1. tetragonal AgCuAl2Te4 (I-4), +2% (100) biaxial strain: DFT (PBEsol) (remark: doubtful) direction-averaged optical dielectric constant 9.895, n_∞ (orientational average) 3.146